| crystal | symmetry | case | theory | result |
|---|---|---|---|---|
| AlZn₃Sr₂ | P6̄m2 | (112̄0) biaxial strain, ε = +2% | r2SCAN | a 4.598 Å; lattice constant c 8.744 Å; crystal density 4.198 g cm⁻³; mean nearest-neighbour distance 2.873 Å; shortest Zn nearest-neighbour distance 2.616 Å; largest Zn–ligand distance in the first coordination shell 2.671 Å |
| ZrNi2In5 | I4/mmm | - | PBEsol+SOC | theoretical bandgap 0.00 eV |